bare Mo(110), surface Mo atom (bonded to H and 10 Mo, and to 3 C of the adsorbate; 0.2 Å above the adsorbate-free surface's top heavy atom) beside reacted Mo(C6H6)2 (split into C12H11Mo (on Mo) and H (on Mo)), coverage 0.89 per nm² / PBEsol ΔSCF on r2SCAN+rVV10 geometries (remark: its lab check passed, but had no case like this; other products may be lower) / core-level Mo 3d5/2 binding energy (from the Fermi level, calibrated to one measured line): 227.93 eV / core-level Mo 3d5/2 binding-energy shift (relative to the substrate's own line): 0.03 eV